Computed values

| Compound | Space group | Theory | Spin splitting at the valence edge in r2SCAN [meV] | Rashba coefficient of the valence edge in r2SCAN [eV Å] | Share of the valence edge's spins on one axis in r2SCAN [%] | Overall share of the valence edge's spins on one axis in r2SCAN [%] | Spin splitting at the conduction edge in r2SCAN [meV] |
|---|---|---|---|---|---|---|---|
| Ag<sub>2</sub>GaSe<sub>2</sub>I | Cc, No. 9 | r2SCAN with spin-orbit coupling | 1 | 0.08 | 85 | 85 | 1 |